Compound & Space group & Method & Remark & Energy of mixing from LuSc3O6 and LuAl3O6 in the R3 structure [meV/atom] \\
\hline
Al$_{2}$LuO$_{6}$Sc & R3 & WC & doubtful: it includes the strain energy of another functional's geometry & -19.96 \\